Calculated properties

r2SCAN+rVV10 run on methylated a-SiO₂ (SiOCH model) with 2.8 Si-CH₃ and 1.4 OH per nm², (benzene)(1,3-cyclohexadiene)ruthenium adsorbed on a full inhibitor layer of (dimethylamino)trimethylsilane (bound by SiMe3(NMe2) + H* → SiC3H9* + C2H7N; 0.7 per nm²), simulation cell cross-section 1.45 nm² (remark: one patch of a glass that a learned potential made; the slab may have a lower form) finished: closest approach of the molecule's H to any surface O atom = 2.37 Å, Ru height of the precursor above the pristine layer's top heavy atom = 0.4 Å, Bader charge of the adsorbate = 0.01 e